Crystal & Symmetry & System & Theory & Density of states within about 0.4 eV of the Fermi level [states/eV per atom] \\
\hline
Al6CoCu3 & P3m1 & Hg dopant on an Al site (site 6 of 6), site fraction 1/18 & r2SCAN+rVV10 & 0.198 \\
Ge4Si5C3 & P3m1 & neutral C vacancy (site 2 of 3), 36-atom cell & SCAN & 0.228 \\